Computed values

- rhombohedral HgInSe (mercury indium selenide) [R$\bar{3}$m]: r2SCAN+rVV10 mean atomic volume 31 A^3/atom
- monoclinic Mo$_4$RuB$_4$ (molybdenum ruthenium boride) [C2/m]: DFT-r2SCAN (remark: the magnetic order is undecided) largest atomic magnetic moment 0.26 μB, volume magnetization μ$_{0M}$ 0.00 T, absolute value of the spin polarization at E$_F$ 0.00 %, ferromagnetic stabilization energy relative to the lowest competing magnetic order -0.5 meV per magnetic atom
- orthorhombic Ti$_4$O (titanium oxide) [Cmce]: DFT-r2SCAN ΔH$_f$ -1.2 eV per atom
- MgCoS2 [Cm]: r2SCAN+rVV10 mean atomic volume 18 A^3/atom
- alpha-Mg$_3$Bi$_2$: r2SCAN+rVV10 calculated density 5.91 g cm⁻³, ΔE vs. competing phases -75 meV/atom, E$_{coh}$ 2.42 eV per atom; vs observed: density 5.94 g/cm³ (hexagonal)
- monoclinic Bi1 Li2 Mg4 Sb1 Te2 [Cm]: r2SCAN+rVV10 ΔH$_f$ -0.8 eV per atom
- orthorhombic W$_2$S$_5$ (tungsten sulfide) [Amm2]: r2SCAN+rVV10 mean atomic volume 20 A^3/atom
- Mn2FeGa7N10 [P-4m2]: DFT-PBEsol magnetic moment per atom 0.0 μB/atom